Q: What does r²SCAN+rVV10 give for a free-standing (110) film of 10 cation layers cut from rock salt (Fm-3m) MgO (2×2 cell, with 1 × (3 O replaced by 2 N) on each face per 50 Å² cell) (remark: not checked against measurements)?
A: The surface stress component parallel to the 5.92 Å lattice vector (positive = tensile) is -5.20 N/m, the surface stress σ_s perpendicular to the 5.92 Å cell vector (negative if compressive) is 0.20 N/m and the shear surface stress along the 5.92 Å cell edge (absolute value) is 0.00 N/m.